Simulation summary

With r²SCAN, we obtain for an O atom (bonded to 1 In and 2 Ga; 2.79 Å from the defect) at interstitial H (charge -1; as H on metal; nearest metals Ga at 1.5 Å, Ga at 2.8 Å, Zn at 3.0 Å, Ga at 3.1 Å and Zn at 3.7 Å) in InGaZnO₄ (amorphous, low density, 5.24 g/cm³) (remark: not checked against measurements; a learned potential made the glass; usually not the lowest form at this charge; without the cell's charged background, about 0.2 eV higher per unit of positive charge; with the core hole its sign may differ) an initial-state O 1s core-level binding energy shift relative to the O average in the defect-free film of -0.15 eV and an initial-state oxygen 1s core-electron binding energy minus that of the same atom without the defect of -0.13 eV.